Mo3O12W (#8), biaxially strained by +1% in the (001) plane; rev-vdW-DF2; strain energy 1.887 meV/atom; direction-averaged in-plane stress σip (positive for tension) 2.454 GPa
Nb2AuC (P63/mmc), +3% biaxial strain in the (11-20) plane, other dimensions held; MACE-MPA-0 (machine-learned potential); strain energy 27.89 meV/atom; direction-averaged in-plane stress σip (positive for tension) 8.443 GPa